First-principles data

crystal	space group	system	functional	result
KScS2	R-3m	(11-20) surface, 3.8 Å film	HSE	calculated minimum direct energy gap 3.893 eV
Pb4Sn3Se7	C2/m	Sb substituting for Pb (site 2 of 2), 1 in 12	HSE	calculated energy gap between occupied and unoccupied states 0.000 eV
SnSi2Ge3	C2/m	(110) surface plane, hydrogen-terminated film, 7.9 Å thick	LAK	calculated band-gap energy 1.45 eV
AsSe2	C2/m	atomically thin sheet, 3 monolayers	HSE06+D3	calculated band-gap energy 1.20 eV